Calculated properties

the gas-phase ion-pair formation e⁻ + Ir(NMe2)2 → Ir(NMe2)⁻ + NMe2⁺ (rearranged) + e⁻ by ωB97M-V//ωB97X-D3(BJ) (remark: not checked against measurements) → thermochemical threshold energy at 0 K 8.22 eV
gas-phase dissociative ionization e⁻ + AlCl2(hmds) → AlCl(hmds) + Cl⁺ + 2 e⁻, hmds: bis(trimethylsilyl)amido by PBE0-D3(BJ)//ωB97X-D3(BJ) (remark: not checked against measurements) → thermochemical threshold energy at 0 K 18.02 eV
gas-phase ion-pair formation e⁻ + MoO2(NH2)(iPr-amd) → MoO2(NH2)⁻ + iPr-amd⁺ (rearranged) + e⁻, iPr-amd: N,N'-diisopropylacetamidinato by B2GP-PLYP-D3(BJ)//ωB97X-D3(BJ) (remark: not checked against measurements) → thermochemical threshold energy at 0 K 8.04 eV
fragmentation of an isolated BH2(NiPr2) molecule into BH2⁻ and NiPr2 upon electron attachment by ωB97M-V//ωB97X-D3(BJ) (remark: not checked against measurements; a ground state's spin is unsure) → thermochemical threshold energy at 0 K 5.36 eV
the gas-phase ion-pair formation e⁻ + SbMe2Ph → SbMe2⁺ + Ph⁻ + e⁻ by r2SCAN-D4//ωB97X-D3(BJ) (remark: not checked against measurements) → thermochemical threshold energy at 0 K 9.45 eV
the gas-phase dissociative ionization e⁻ + Ir(iPr-amd)(C2H4) → Ir(iPr-amd) + C2H4⁺ + 2 e⁻, iPr-amd: N,N'-diisopropylacetamidinato by ωB97M-V//ωB97X-D3(BJ) (remark: not checked against measurements) → thermochemical threshold energy at 0 K 12.77 eV
gas-phase dissociative ionization e⁻ + MoO2(NMe2)2 → MoO2(NMe2) + NMe2⁺ (rearranged) + 2 e⁻ by r2SCAN-D4//ωB97X-D3(BJ) (remark: not checked against measurements) → thermochemical threshold energy at 0 K 9.26 eV
gas-phase dissociative electron attachment e⁻ + Si(OMe)3(acac) → Si(OMe)3 + acac⁻, acac: acetylacetonato by PBE0-D3(BJ)//ωB97X-D3(BJ) (remark: not checked against measurements) → thermochemical threshold energy at 0 K 1.53 eV